DFT results

Crystal	Case	Functional	Remark	Result
N on O's site with added H near the interface of amorphous Al2O3 on amorphous InGaZnO4	0.6 Å into the amorphous InGaZnO4 from interface 2	TASK	one site in one model; a metastable level in HSE06; the passivant doesn't stay bonded at the defect; includes a wider rearrangement of the stack; an unsure charge correction; the same calculation in HSE06 missed its lab check	transition level above valence band of amorphous InGaZnO4 (+6/+5) 1.16 eV
near-interface O vacancy with both H and F added, for a-SiO2 on a-InGaZnO4	within non-crystalline InGaZnO4, 1.2 Å from interface no. 2	DFT-r2SCAN	one site in one model; a metastable level in HSE06; the glass itself may hold the carrier; the same calculation in HSE06 missed its lab check	transition level above valence band of amorphous InGaZnO4 (+1/0) 1.43 eV